Simulation summary

At the G0W0@r2SCAN + r2SCAN relaxation energies level, Cd on Al's site in Al7BN8 (Cm) (an ordered alloy, on the 4b site with 4 N neighbours at a mean 1.90 Å) (remark: an unsure finite-size correction; the host's gap may be too narrow; not converged with the cell's size; not checked against measurements) shows a triple donor level (+3/+2) above E$_v$ of 0.47 eV.